Compound & System & Functional & Remark & Energy of mixing from CoBr2 and ZnBr2 as such sheets [meV/atom] \\
\hline
Br4 Co1 Zn1 & 2D sheet & PBEsol & doubtful: the cell and its end members may not have kept one structure & 9.823 \\